1. monoclinic SrH(OH) (P2_1/m): r2SCAN+U ΔSCF, scaled to measurement Ce³⁺ 4f→5d_1 excitation energy 3.00 eV